compound & space group & theory & volume dependence of the magnetic moment, ∂ln m/∂ln V & bulk modulus (K) [GPa] \\
\hline
GaZn2Ca8 & #12 & DFT-r2SCAN & 1.39 & 24.5 \\
InBa4Ge3 & #25 & DFT-r2SCAN & -1.42 & 30.0 \\
TiHfSi & #129 & DFT-r2SCAN & 1.38 & 143 \\
Fe9Ta2Hf & #166 & DFT-r2SCAN & 1.11 & 181 \\
Zn2Co3V2 & #166 & DFT-r2SCAN & 0.74 & 164 \\
Al2Fe3Nb & #12 & DFT-r2SCAN & 2.53 & 123 \\
GaCr4C2As & #187 & DFT-r2SCAN & 1.33 & 146 \\
Fe7P6O24 & #2 & r²SCAN+U & 0.04 & 116 \\